Formula & System & Method & Remark & Bond length S-H [Å] & Shortest hydrogen-bond length from H to its acceptor (donated to S) [Å] \\
\hline
zinc-blende ZnS(110) at 1 ML H2S (one per top Zn), a third of it split into SH and H & surface S atom (bonded to 2 H; donating 2 H bonds to S; 1.9 Å above the adsorbate-free surface's top heavy atom) beside reacted EtSH (bonded to the surface, from which H2S came loose), 0.82 nm⁻² coverage & r2SCAN+rVV10 & the surface is metastable, as it has a lower form; other products may be lower & 1.35 & 2.56 \\